formula & case & theory & remark & in-plane IR intensity per cell (x + y) [km/mol] \\
\hline
otherwise hydrogen-terminated Si(110) surface & band of the antisymmetric deformation of CH3 bonded to Ga (mixed with the antisymmetric deformation of CH3 bonded to Si; 4 modes per cell) at the reacting site after the step Ga(CH3)3(g) → Ga(CH3)2* + CH3* (at two bonded surface atoms (bare Si and bare Si)), 1.3 nm² cell & PBEsol & not checked against measurements; the product may have lower forms; rough, from few k-points & 41 \\